First-principles data

ThTeF₂ (Pmmn, #59), -0.8% uniaxial strain along [001] / DFT (r2SCAN) (remark: without LO-TO splitting) / ω_max(Γ): 386 1/cm
Cs2VMnF6 (Fm-3m), on the lattice of Rb2VMnF6 / hybrid DFT (HSE06) (remark: without LO-TO splitting) / ω_max(Γ): 483 1/cm